First-principles data

DFT-HSE06 run on VMo (space group P4/nmm) finished: bulk modulus B0 = 247 GPa